r2SCAN+rVV10 fit to orders, Monte Carlo run on cobalt manganite in I4₁/a, transition: Curie finished: T_C (energy-mapping method) = 292 K; vs expt.: CoMn2O4 (tetragonally distorted spinel (hausmannite type), I41/amd): Curie temperature = 100 K
r2SCAN+U+rVV10 fit to orders, Monte Carlo run on cesium chromium trichloride in I4/mcm finished: T_C (energy-mapping method) = 187 K